Simulation summary

transition-state theory on rev-vdW-DF2//r2SCAN+rVV10 (no better than guessing on published processes) gives the initial uptake of MoCl5 with no inhibitor on Cu2O(100) with 5.6 bridging OH per nm² (a model of copper's native oxide) versus amorphous SiO2 with 4.1 OH per nm² (precursor at 10 Pa) (remark: this method missed its lab check on sticking probabilities; first steps on ideal surfaces, not a film's selectivity; one patch of a glass that a learned potential made; the slab has a lower form; this approach missed its lab check on selectivity; uptake on SiO2 may be too low; uptake on oxidised Cu may be too high) a log₁₀ of the uptake-rate ratio of oxidized Cu to SiO2 at 250 °C of 2.0, a log₁₀ of the uptake-rate ratio of oxidized Cu to SiO2 at 400 °C of 2.5 and a log₁₀ of the uptake-rate ratio of oxidized Cu to SiO2 at 550 °C of 2.8.